Computed values

At the DFT-HSE06 level, a Nb-on-Li substitution in ferroelectric TaLiO₃ (remark: less sure for a partly filled d or f shell; the host's gap is unsure) shows an E(+3/+4) - E_VBM of 3.79 eV and an E_CBM - E(+3/+4) of 1.64 eV.